DFT results

Calculations on Li on Cd's site in CdZn3O4 [Pmn21] (in the growth that favours it most) with r2SCAN with HSE06 band edges yield a formation energy with Fermi level in mid gap of 1.05 eV.
Calculations on electron carriers in thorium pyrophosphate [Pa-3] with HSE06 + spin-orbit coupling yield a Seebeck coefficient at 300 K (doping 1e+21 per cm³) of 14 μV/K.
With DD-RSH-CAM, we obtain for a vacancy on the O sublattice in I3 O9 Tl2 [P-1] (atomic position 2i: 0.41, 0.2, 0.41) (remark: From another starting structure this defect rearranged the whole cell, so a lower form exists, its energies are upper limits, and its levels may be wrong) a transition level above valence band (+2/0) of 1.72 eV and a transition level below conduction band (+2/0) of 2.12 eV.
With r2SCAN+rVV10, we obtain for Pm-3n V3Sb(110) on P4mm BaTiO3(110) an interface dipole of -0.08 eV.
Calculations on Ir1 Mo1 Se4 [P1] with r2SCAN+rVV10 yield a calculated band gap of 0.84 eV.
Calculations on osmium-189 Mössbauer spectra of K1 Os1 P1 [P4/nmm] with r2SCAN+rVV10 yield a quadrupole coupling (Os) of 17.69 mm/s, a field gradient Vzz (Os) of 24.8 ×10²¹ V/m² and a field gradient's asymmetry (Os) of 0.00.
With r2SCAN with HSE06 band edges, we obtain for CoSi on Ga2AsSb(001) (remark: this method failed a lab check: a barrier's change between two contacts on one III–V crystal; this method failed a lab check: a barrier's change between two nitrides or other such compounds on Si or Ge) an electron barrier of 0.09 eV and a hole barrier of 0.32 eV.
Calculations on Sb replacing Sn in Ca1 F6 Sn1 [R-3] (growth conditions most conducive to defect formation) with r2SCAN with HSE06 band edges yield a formation energy with Fermi level in mid gap of -0.40 eV.
With r2SCAN, we obtain for Sc4MnZn [P-1] a quadrupole coupling size (Zn) of 5.24 MHz and a highest NQR line (Zn) of 1.49 MHz.
Calculations on amorphous ZrCuTi (atomic ratio Zr:Cu:Ti = 39:33:28) with r2SCAN (remark: a learned potential made the glass; the density missed its lab check) yield a Young's modulus of 67.087 GPa, a mean coordination by solid-angle shells of 12.310 and a mean bond length by solid-angle shells of 2.928 Å.
Calculations on Au1 Ba8 Mg2 [C2/m] with r2SCAN yield a field gradient Vzz (Mg) of 0.24 ×10²¹ V/m², a field gradient's asymmetry (Mg) of 0.79, a quadrupole coupling size (Mg) of 1.13 MHz, a highest NQR line (Mg) of 0.310 MHz, a field gradient Vzz (Au) of -12.8 ×10²¹ V/m² and a field gradient's asymmetry (Au) of 0.42.
With r2SCAN with HSE06 band edges, we obtain for W replacing Ta in double perovskite Ba2ScTaO6 (growth conditions most conducive to defect formation) (remark: further charges may be stable) a formation energy with Fermi level in mid gap of -1.09 eV.
With r2SCAN, we obtain for As1 Y1 Zr1 [I4/mmm] a field gradient Vzz (Y) of -3.63 ×10²¹ V/m², a field gradient's asymmetry (Y) of 0.00, a field gradient Vzz (Zr) of -2.29 ×10²¹ V/m², a field gradient's asymmetry (Zr) of 0.36, a quadrupole coupling size (Zr) of 9.75 MHz and a highest NQR line (Zr) of 2.85 MHz.
Calculations on Si replacing Al in Al3 Cs2 F12 Li1 [R-3m] (growth conditions most conducive to defect formation) with r2SCAN with HSE06 band edges yield a formation energy with Fermi level at valence band top (charge +1) of -5.16 eV and a formation energy with Fermi level at valence band top (charge -1) of 10.08 eV.
With r2SCAN+rVV10, we obtain for hexagonal Pd2Si(10-10) on a cubic TaC(100) substrate a work of separation of 2.14 J/m², a shortest distance across of 2.00 Å and a contact potential of 1.07 eV.
Calculations on Al replacing Hf in ordered Hf0.5Zr0.5O2 [P21] (growth conditions most conducive to defect formation) with r2SCAN with HSE06 band edges (remark: further charges may be stable) yield a formation energy with Fermi level at valence band top (charge +1) of 1.38 eV, a formation energy with Fermi level at valence band top (charge 0) of 2.65 eV and a formation energy with Fermi level at valence band top (charge -1) of 3.75 eV.